At the DFT-r2SCAN level, the (221) surface of LaNi4Si [Cmmm] (no spin) shows a γ_surf of 1.72 J/m².
According to DFT-r2SCAN, the MnFeGa2(110) surface [P4/mmm, #123] has a γ_surf of 1.55 J/m².
According to DFT-r2SCAN, the (001) surface of CuAl3As2Se2 [P-4m2] (remark: may be polar) has a γ_surf of 1.13 J/m².
At the DFT-r2SCAN level, the (01-18) surface of MnCo2Ga4 [R-3m] shows a γ_surf of 1.53 J/m².
According to r2SCAN+rVV10, the (110) surface of RbLa(SeO3)2 [C2/c] has a γ_surf of 0.44 J/m².
According to r2SCAN+rVV10, the Sr2IrO5(101) surface [Pnma, #62] has a γ_surf of 0.88 J/m².
According to r2SCAN+rVV10, the (311) surface of Th2OsSn [Fm-3m] (remark: perhaps lowered by a distortion) has a γ_surf of 0.44 J/m².
At the r2SCAN+rVV10 level, the NdRuBr(001) surface [C2/m, #12] shows a γ_surf of 0.11 J/m².
According to DFT-r2SCAN, the Fe13Ga3(111) surface [Pm-3m, #221] has a γ_surf of 2.33 J/m².
According to r2SCAN+rVV10, the Magnéli phase V5O9(10-1) surface [P-1, #2] has a γ_surf of 1.35 J/m².
According to DFT-r2SCAN, the δ-strontium metasilicate(001) surface has a γ_surf of 0.46 J/m².
At the r2SCAN+rVV10 level, the (110) surface of TlSeS [C2] (remark: may be polar) shows a γ_surf of 0.28 J/m².
According to DFT-r2SCAN, the Sc3Ir2In3(10-10) surface [P-62m, #189] has a γ_surf of 1.30 J/m².
At the DFT-r2SCAN level, the SrSi7P10(012) surface [P1, #1] (remark: perhaps lowered by a distortion) shows a γ_surf of 0.87 J/m².
At the DFT-r2SCAN level, the (010) surface of NbV2C [Cmcm] shows a γ_surf of 2.83 J/m².
At the DFT-r2SCAN level, the HoCoAl2(041) surface [Cmcm, #63] (treated as non-magnetic) shows a γ_surf of 1.53 J/m².
At the DFT-r2SCAN level, the (116) surface of ScMn2B2 [I4/mmm] shows a γ_surf of 2.64 J/m².
At the DFT-r2SCAN level, the Ti5TaOs4(10-10) surface [R-3m, #166] shows a γ_surf of 3.03 J/m².
At the DFT-r2SCAN level, the NaInSe2(21-34) surface [R-3m, #166] shows a γ_surf of 0.37 J/m².
At the r2SCAN+rVV10 level, the (430) face of As4S3 (tetraarsenic trisulfide) [Pnma, #62] shows a γ_surf of 0.17 J/m².
At the r2SCAN+rVV10 level, the monoclinic zinc diarsenide(110) surface shows a γ_surf of 0.58 J/m².
At the DFT-r2SCAN level, the (111) surface of LaPt3Si [P4mm] shows a γ_surf of 1.16 J/m².
According to DFT-r2SCAN, the Ni7Pd3(100) surface [C2/m, #12] has a γ_surf of 2.02 J/m².
At the DFT-r2SCAN level, the (010) surface of ZrTi2N3 [Immm] shows a γ_surf of 1.46 J/m².
According to DFT-r2SCAN, the Li3Cu13(100) surface [Amm2, #38] has a γ_surf of 1.31 J/m².
According to DFT-r2SCAN, the V3N2(011) surface [Pmn21, #31] has a γ_surf of 2.51 J/m².
At the DFT-r2SCAN level, the Hf3Nb2Ga3(10-12) surface [P63/mcm, #193] shows a γ_surf of 2.27 J/m².
At the DFT-r2SCAN level, the WRu7(20-21) surface [P-6m2, #187] shows a γ_surf of 3.18 J/m².
According to DFT-r2SCAN, the (211) surface of ScCuAl [Amm2] has a γ_surf of 1.59 J/m².
According to DFT-r2SCAN, the Th3TlC2(20-21) surface [P63/mmc, #194] has a γ_surf of 1.18 J/m².
At the DFT-r2SCAN level, the TiTaN(0001) surface [P3m1, #156] shows a γ_surf of 3.03 J/m².
According to DFT-r2SCAN, the SrPd2Bi2(010) surface [P21/m, #11] (remark: perhaps lowered by a distortion) has a γ_surf of 0.62 J/m².